DFT results

elementary step (CH3)3CNH2* → CH3C(CH2)(CH3)NH2* + H* on Mo(110) precovered with 2.3 cyclopentadienyl groups per nm², slab cell with a surface area of 1.75 nm² | r²SCAN+rVV10//rev-vdW-DF2 (remark: the same calculation in rev-vdW-DF2 missed its lab check on clean surfaces' barriers; the clean surface's cell may differ in width) | change in transition-state energy from the clean surface, with both energies relative to the gas: 0.40 eV
amorphous In-Ga-Zn-O (In:Ga:Zn = 1:4:1), Ga atom (bonded to 6 O; 3.83 Å from the defect) at an O vacancy holding one H (charge -1; as H on metal; the missing O was bonded to 2 Ga; nearest metals Ga at 1.9 Å, Ga at 2.3 Å, Zn at 2.6 Å, Ga at 2.9 Å and Zn at 3.0 Å) | HSE06 on r²SCAN geometries (remark: such values missed their lab check; a learned potential made the glass; metals trap two of the electrons, and in HSE06 such forms are almost never as stable as charge +1; the sign means little, as η is near 1) | ⁷¹Ga quadrupolar coupling constant C_Q: -14.9 MHz
clean rutile SnO2(110), ordered monolayer of the phosphonic acid C11H25O4P (R-PO(OH)2 → RPO3H* + H*, R = 11-hydroxyundecyl, H* on a surface anion), coverage 3.11 molecules nm⁻², 2 per surface cell | rev-vdW-DF2 (remark: this kind of calculation missed its lab check; sensitive to the slab's thickness; a proton has passed between the heads, so the equation gives their average form) | adlayer thickness from the outermost atom of the uncoated surface to that of the adsorbates, disregarding hydrogen: 10.1 angstrom
hydroxylated α-Al2O3(1-102), with 4.1 terminal OH and 4.1 bridging OH per nm², ordered monolayer of the aminosilane C8H21NSi (O-H* + R-SiMe2(NMe2) → O-SiMe2R* + HNMe2, R = butyl) | optB88-vdW on rev-vdW-DF2 geometries (remark: not checked against measurements; a small difference, which magnifies errors) | ΔE per added molecule (2.05 → 2.74 molecules/nm², ΔE < 0 favorable): -0.9 eV
amorphous HfO2 with a surface OH density of 6.7 nm⁻², O atom (bonded to C and Ti) of intact adsorbed Ti(OMe)4, at a coverage of 0.84/nm² | r²SCAN ΔSCF on r²SCAN+rVV10 geometries (remark: its lab check passed, but had no case like this; one small patch, and a learned potential made the glass; a bond of the surface opens) | O 1s core-level binding energy (CLBE, from the surface's pre-adsorption vacuum level, aligned to one measured peak): 536.38 eV | ΔE_B(O 1s) relative to the substrate line: 2.03 eV | initial-state contribution to the substrate-referenced oxygen 1s binding-energy shift: 1.49 eV | final-state contribution to the O 1s core-level shift relative to the substrate peak: 0.54 eV
Si(111) surface with each topmost Si atom bonded to one H atom, etch step (*Si)3Si(OH) + H2O2(g) → (*Si)2Si(OH)2 + *Si(OH) (H2O2 breaking the Si-Si back bond), A_cell = 1.15 nm² | r²SCAN+rVV10 (remark: not checked against measurements) | product energy relative to the separated reactants: -3.84 eV
MeOH adsorbed on bare β-Si3N4(10-10), molecular adsorbate, areal density 0.76 nm⁻² | ωB97M-V//r²SCAN+rVV10 (remark: not checked against measurements) | adsorption energy E_ads (negative = exothermic): -1.96 eV
wurtzite AlN (P63mc), Ga on Al's site next to a vacancy of Al, net spin 3 μB at charge 0 and 2 μB at charge -1 | HSE06 (remark: such values missed their lab check) | reorganisation energy λ for q = 0, starting at the q = -1 equilibrium geometry: 0.63 eV | Huang–Rhys factor in charge state 0, starting from the geometry of charge state -1: 10 | effective phonon frequency ħΩ for charge state 0 in the 0/-1 configuration coordinate diagram: 52 meV | reorganisation energy λ for q = -1, starting at the q = 0 equilibrium geometry: 0.65 eV | Huang–Rhys factor in charge state -1, starting from the geometry of charge state 0: 9.4 | effective phonon frequency ħΩ for charge state -1 in the 0/-1 configuration coordinate diagram: 59 meV